[r²SCAN+rVV10] vacancy-compensated, anion-doped Pca2₁ Hf₀.₅Zr₀.₅O₂ with N on 3.12% of anion sites and 1.56% of O sites empty, unstressed, one Hf₁₆Zr₁₆O₆₁N₂ SQS, uniform polarization inversion, SA-type oxygen displacement across the cation planes, Pbcm structure on the path: transition-state cell volume normalised by the number of cation sites = 32.96 Å3, theoretical bandgap (at the transition state) = 3.13 eV
[B3LYP-D4/C-PCM with no outer waters] [Ga(C₂O₄)(H₂O)₄]⁺ in aqueous solution, octahedral, singlet, ligand bound by 2 carboxyl O; ligand, in any protonation state: oxalate: highest ν_harm = 3792 cm-1
[CCSD(T)//PBE0-D3(BJ)] gas-phase reaction GaMe2(hfac) → GaMe2 + hfac, hfac: hexafluoroacetylacetonato (remark: not checked against measurements): BDE at 298 K = 480.7 kJ/mol
[HSE06-D3(BJ)//r²SCAN+rVV10] fluorine-passivated β-Ga₂O₃(010) with 11.6 fluorine atoms per nm², ligand transfer F* + Zn(C2H5)2 → C2H5* + ZnF(C2H5), which hands C2H5 to a top Ga atom (originally bonded to 3 F and 2 O), 1.37 nm² surface cell (remark: not checked against measurements; the surface is metastable, as it has a lower form): ΔE_rxn (separated reactants → adsorbed products, before desorption) = -1.95 eV, reaction energy from the separated reactants to the separated products, in the surface's lowest form found = -0.53 eV
[vdW-DF2] SF₄ adsorbate on the clean (0001) surface of cobalt, coverage 1.19 per nm², reacted: split into SF2 (on Co) and 2 × F (on Co), 2 S-F bonds opened (remark: the same calculation in r2SCAN+rVV10 missed its lab check; other products may be lower): reactive adsorption energy relative to the gas-phase molecule (negative = exothermic) = -3.27 eV
[rev-vdW-DF2] single H-for-Al substitution 2.2 Å under the mixed Al–Ir termination of IrAl(110), H sits at the side of the vacancy, whose formation is included (remark: this method missed its lab check on pure metals): substitution energy (H taken from gaseous ½ H2, Al returned to solid Al) = 2.88 eV, energy change on moving the impurity to this site from an equivalent site 4.4 Å below the surface = 0.08 eV
[PBEsol ΔSCF on r²SCAN geometries] rutile SnO₂ (P4₂/mnm), indium replacing tin (In_Sn), charge -1, atom: O with 2 Sn at 2.01 to 2.03 Å and 1 In at 2.15 Å, 2.1 Å from the defect (remark: such values missed their lab check): O 1s core-level shift (CLS) referenced to the ideal bulk crystal = -0.74 eV
[HSE06 on r²SCAN+rVV10 geometries] a free-standing (100) film of 6 cation layers cut from polar orthorhombic (Pca21) HfO2, polar axis c, bare (remark: not checked against measurements; the k-mesh can miss a band edge): average bulk-based EA of the two surfaces = 2.64 eV
[PBE0-D3(BJ)/SMD//B3LYP-D4] splitting of the silicon model compound Si(SiH₃)₂(OH)-SiH₃ at the Si-Si bond by the HF₂⁻ anion in water, 2 additional explicit water molecules, 1 M etchant, associative mechanism (remark: this method missed its lab check; the change with temperature is unreliable): log10 of the Eyring rate constant per bond (s⁻¹) at 80 °C and 1 M etchant = -0.4
[HSE06] substitutional nitrogen impurity (N_O) in amorphous In-Ga-Zn-O of composition In:Ga:Zn = 2:3:1, mean for 3 sites with 2 indium and 2 gallium next to the oxygen being replaced (remark: a learned potential made the glass; not checked against measurements, and a related check on crystals missed; a single hole may be bound too weakly): acceptor level (−1/0) below E_c = 1.26 eV, acceptor ionization energy (−1/0) = 1.30 eV
[r2SCAN] a-InGaZnO (In:Ga:Zn = 1:3:6), O atom (neighbours Ga at 1.79 Å (which has 4 O), Zn at 1.96 Å (3 O), In at 2.14 Å (5 O); 2.43 Å from the defect) at interstitial H (charge -1; as H on metal; nearest metals Zn at 1.7 Å, In at 1.8 Å, In at 2.7 Å, Zn at 3.3 Å and In at 3.4 Å) (remark: such values missed their lab check; a learned potential made the glass; usually not the lowest form at this charge): ¹⁷O QCC (C_Q) = 5.16 MHz, electric field gradient asymmetry parameter = 0.65
[LAK on r²SCAN geometries] InGaZnO₄ quenched into the amorphous state at 270 K ps⁻¹, Zn atom (bonded to 4 O at 1.89 to 2.12 Å), undefected host, quenched structure no. 4 (remark: such values missed their lab check; a learned potential made the glass): ⁶⁷Zn NMR quadrupolar coupling parameter C_Q = 27.5 MHz
[a collision-limit estimate on r²SCAN-D4//PBE0-D3(BJ) with Lindemann falloff] gas-phase reaction Hhfac → CF3C(OH)CHCO + CF3, Hhfac: hexafluoroacetylacetone (enol), hfac: hexafluoroacetylacetonate (remark: not checked against measurements): upper bound on the rate constant as log10(k/s⁻¹), 300 °C, 100 Pa N₂ = -10.6
[scalar-relativistic ωB97M-V] two-atom system of uncharged H and In in free space, lowest-energy state found, separate α and β spatial orbitals (remark: unlike r2SCAN's): difference between the numbers of majority- and minority-spin electrons at 0.7 Å = 0.00, difference between the numbers of majority- and minority-spin electrons at 0.8 Å = 0.00
[harmonic transition-state theory on r²SCAN+rVV10//rev-vdW-DF2] dissociation step *CHCC → *CH + *C2 on the (110) facet of W (remark: the same calculation in rev-vdW-DF2 missed its lab check on barriers): log10 k_fwd (s⁻¹) at 200 °C = 9.8, log10 k_fwd (s⁻¹) at 300 °C = 10.4, log10 k_fwd (s⁻¹) at 400 °C = 10.8, log10 k_b (s⁻¹ per site, unit coverages) at 300 °C = -2.6
[transition-state theory on HSE06-D3(BJ)//r²SCAN+rVV10] amorphous Al2O3 with 7.2 OH per nm², reaction Mo(C6H6)2 → Mo(C6H6)* + C6H6 at a full inhibitor layer of aniline (bound by aniline + OH* → C6H6N* + H2O; 4.5 per nm²), less one molecule per cell,, 1.11 nm² cell, gas at 10 Pa (remark: not checked against measurements; a structure isn't fully relaxed; from a constrained structure, not a true saddle; one patch of a glass that a learned potential made; the constraint may raise the top; the slab has a lower form; with estimated vibrations): log₁₀ of the net reaction rate per surface site (s⁻¹) at 150 °C, side reactions ignored = -50.2, log₁₀ of the net reaction rate per surface site (s⁻¹) at 250 °C, side reactions ignored = -40.4, log₁₀ of the net reaction rate per surface site (s⁻¹) at 350 °C, side reactions ignored = -33.8